Simulation summary

According to hybrid DFT (HSE06), SrLaPrCo₂ThO₈ (P4mm) has a volume per atom of 14 Å³/atom.